S2 Ta1, 2D form, two layers, parallel, S over Ta by DFT (LDA) → electron work function 5.33 eV
SnTe2, sheet by PBE+D3(BJ) → electron work function 5.00 eV
InBiPBr, sheet, two layers, parallel, Bi over Br by DFT (LDA) (remark: doubtful) → electron work function 5.37 eV
Se2 Ti1, 2D form, two layers, turned 180°, Se over Se by DFT (LDA) → electron work function 5.55 eV